First-principles data

r²SCAN run on Tl2WO6 (P321, no. 150), (10-11) surface plane finished: E_surf = 0.73 J m⁻²
r²SCAN+D4 run on SbSeBr (P21/m), (10-1) surface (remark: perhaps lowered by a distortion) finished: E_surf = 0.12 J m⁻²
r²SCAN+rVV10 run on PbLa3Sb4Se4S8 (P1, no. 1), (101) surface plane finished: E_surf = 0.38 J m⁻²
r²SCAN run on Sr2GaMoO5N (Cc, no. 9), (130) surface plane finished: E_surf = 0.42 J m⁻²
r²SCAN run on Ca2La3N4 (C2/m, no. 12), (201) surface plane finished: E_surf = 0.67 J m⁻²
r²SCAN+rVV10 run on InGa2Sb3 (Cc, no. 9), (11-1) surface plane finished: E_surf = 0.69 J m⁻²
r²SCAN+rVV10 run on AcO (P-3m1), (01-12) surface finished: E_surf = 0.87 J m⁻²
r²SCAN run on Y2Sc4WN8 (C2/m, no. 12), (001) surface plane finished: E_surf = 1.12 J m⁻²
r²SCAN+rVV10 run on Sr3Ca4Cd4Sb4Te5 (R-3m, no. 166), (0001) surface plane finished: E_surf = 0.57 J m⁻²
r²SCAN run on Pd3B2 (R-3c, no. 167), (11-23) surface plane finished: E_surf = 1.37 J m⁻²
r²SCAN+rVV10 run on SrYGaGeO6 (Pc, no. 7), (11-1) surface plane finished: E_surf = 1.55 J m⁻²
r²SCAN run on Li4Sc3Zr7Co8Cu3Sn6Sb4 (Cm, no. 8), (201) surface plane, NSP calculation (remark: may be polar) finished: E_surf = 1.59 J m⁻²
r²SCAN+rVV10 run on SnSb3S3Br5 (P1, no. 1), (201) surface plane finished: E_surf = 0.21 J m⁻²
r²SCAN run on Pt7Sn3 (C2/m, no. 12), (510) surface plane finished: E_surf = 1.07 J m⁻²
r²SCAN run on ScFe2Sn (I4/mmm, no. 139), (310) surface plane finished: E_surf = 1.34 J m⁻²
r²SCAN run on Y7Ga16Sb (Cm), (110) surface finished: E_surf = 1.00 J m⁻²
r²SCAN run on Ti5CoSb2 (I4/mcm, no. 140), (110) surface plane finished: E_surf = 1.21 J m⁻²
r²SCAN+rVV10 run on LiAl5Sb4Te2 (C2), (10-2) surface finished: E_surf = 0.71 J m⁻²
r²SCAN run on Sr4CeO6 (R-3c), (11-20) surface finished: E_surf = 0.72 J m⁻²
r²SCAN run on ZrPb2 (P6_222, no. 180), (20-21) surface plane finished: E_surf = 0.86 J m⁻²
r²SCAN+rVV10 run on scheelite SrWO4, (112) surface plane finished: E_surf = 0.79 J m⁻²
r²SCAN+U+rVV10 run on Mn13Ge2I24 (P-31c), (10-10) surface finished: E_surf = 0.23 J m⁻²
r²SCAN run on Zr2Mn2FeAl (Cmcm, no. 63), (001) surface plane finished: E_surf = 1.84 J m⁻²
r²SCAN run on CuTiRuO6 (Pna2_1, no. 33), (010) surface plane finished: E_surf = 0.92 J m⁻²